First-principles data

Crystal; Symmetry; System; Method; Remark; Result
Ga2Al2B3N7; R3m; -; MACE-MPA-0 (machine-learned potential); -; "elastic tensor component C44 88.01 GPa; Hill-averaged Poisson ratio 0.309; empirically estimated Vickers hardness 15.66 GPa; polycrystalline longitudinal elastic wave velocity vl 9.245 km/s; aggregate shear-wave velocity VS 4.861 km/s; Debye characteristic temperature from elastic data 785.2 K"
Fe2CoPd3Ni2; R3m, #160; -; EAM (force field); -; "elastic tensor component C44 46.45 GPa; Hill-averaged Poisson ratio 0.355; polycrystalline longitudinal elastic wave velocity vl 4.814 km/s; aggregate shear-wave velocity VS 2.283 km/s; Debye characteristic temperature from elastic data 327.0 K"
CoNi5Si3; I-4m2; on the lattice of CoPt5Si3; PET-OMat-S (machine-learned potential); -; "elastic tensor component C44 40.31 GPa; Hill-averaged Poisson ratio 0.221; polycrystalline longitudinal elastic wave velocity vl 4.444 km/s; aggregate shear-wave velocity VS 2.659 km/s; Debye characteristic temperature from elastic data 354.2 K"
CaPdGaGe; R3m; -; PET-MAD-S 1.6 (machine-learned potential); -; "elastic tensor component C44 26.40 GPa; Hill-averaged Poisson ratio 0.340; polycrystalline longitudinal elastic wave velocity vl 4.216 km/s; aggregate shear-wave velocity VS 2.077 km/s; Debye characteristic temperature from elastic data 252.7 K"
AgNi3Cu2; P-3m1; on the lattice of CoNi3Cu2; PET-OMat-S (machine-learned potential); -; "elastic tensor component C44 69.56 GPa; Hill-averaged Poisson ratio 0.347; polycrystalline longitudinal elastic wave velocity vl 6.016 km/s; aggregate shear-wave velocity VS 2.915 km/s; Debye characteristic temperature from elastic data 437.1 K"
Na3LuCl6; R3, #146; -; PET-OMat-S (machine-learned potential); -; "elastic tensor component C44 9.14 GPa; Hill-averaged Poisson ratio 0.319; polycrystalline longitudinal elastic wave velocity vl 3.375 km/s; aggregate shear-wave velocity VS 1.742 km/s; Debye characteristic temperature from elastic data 194.7 K"
Li2CuIn; F-43m; -; DFT (PBEsol); -; "elastic tensor component C44 47.36 GPa; Hill-averaged Poisson ratio 0.278; polycrystalline longitudinal elastic wave velocity vl 4.187 km/s; aggregate shear-wave velocity VS 2.322 km/s; Debye characteristic temperature from elastic data 310.6 K"
CaZn; Pm-3m; -; HSE06 hybrid DFT; -; "elastic tensor component C44 30.64 GPa; Hill-averaged Poisson ratio 0.205; polycrystalline longitudinal elastic wave velocity vl 4.299 km/s; aggregate shear-wave velocity VS 2.619 km/s; Debye characteristic temperature from elastic data 292.1 K"
MgMnIrPt; F-43m, #216; -; HSE06 hybrid DFT; not the ground state; "elastic tensor component C44 108.8 GPa; max. atomic spin moment ms 4.262 μB; Hill-averaged Poisson ratio 0.299; polycrystalline longitudinal elastic wave velocity vl 4.491 km/s; aggregate shear-wave velocity VS 2.403 km/s; Debye characteristic temperature from elastic data 325.0 K"
RbRhS2; R3m; on the lattice of CsRhS2; PET-OMAD-S (machine-learned potential); -; "elastic tensor component C44 20.89 GPa; Hill-averaged Poisson ratio 0.273; polycrystalline longitudinal elastic wave velocity vl 4.335 km/s; aggregate shear-wave velocity VS 2.422 km/s; Debye characteristic temperature from elastic data 288.4 K"
Y2Pb; P4/nmm, #129; in the unit cell of Y2Sb; PET-MAD-S 1.6 (machine-learned potential); -; "elastic tensor component C44 29.56 GPa; Hill-averaged Poisson ratio 0.273; polycrystalline longitudinal elastic wave velocity vl 3.883 km/s; aggregate shear-wave velocity VS 2.171 km/s; Debye characteristic temperature from elastic data 235.5 K"
CsTlHg2Sb2; P-3m1, #164; -; MACE-MPA-0 (machine-learned potential); -; "elastic tensor component C44 10.12 GPa; Hill-averaged Poisson ratio 0.275; polycrystalline longitudinal elastic wave velocity vl 2.183 km/s; aggregate shear-wave velocity VS 1.215 km/s; Debye characteristic temperature from elastic data 120.5 K"